crystal & space group & method & remark & bulk modulus [GPa] \\
\hline
IrAsS & Pmn21 & PET-OMat-S (machine-learned potential) & - & 150 \\
Sr2PtAg & R3m & PET-MAD-S 1.6 (machine-learned potential) & - & 35 \\
Ag4InSn2Sb & Pmm2 & PET-OMat-S (machine-learned potential) & - & 58 \\
orthorhombic Ru₅Mo & #65 & DFT-r2SCAN & - & 321 \\
hexagonal GaNbMnC & #187 & PET-OMat-S (machine-learned potential) & - & 149 \\
tetragonal YLaO₂Te & #107 & DFT-PBEsol & - & 79 \\
triclinic CrCuCl₃Br & #1 & PET-OMat-S (machine-learned potential) & not the ground state & 5 \\
tetragonal GaIn₂BAs₄ & #121 & PET-OMAD-S (machine-learned potential) & - & 68 \\
TaMoN2 & Pmma & DFT-HSE06 & - & 379 \\
tetragonal SnNiAg₂ & #129 & BEEF-vdW & - & 81 \\
rhombohedral Ba₄SbO₆ & #167 & MACE-MPA-0 (machine-learned potential) & - & 64 \\
monoclinic Hg₅PbSe₆ & #12 & DFT-PBEsol & - & 65 \\